Simulation summary

a-InGaZnO4 obtained at a quenching rate of 270 K ps⁻¹, O atom (bonded to 2 In, 1 Ga and 1 Zn; 2.85 Å from the defect) at an O vacancy (charge 0; the missing O was bonded to 2 In and 2 Zn; nearest metals Zn at 1.5 Å, Zn at 1.9 Å, In at 1.9 Å, In at 2.4 Å and Ga at 3.5 Å)
functional: r²SCAN
remark: such values missed their lab check; a learned potential made the glass
C_Q (e²qQ/h) of ¹⁷O: -1.66 MHz
electric-field-gradient (EFG) asymmetry η: 0.56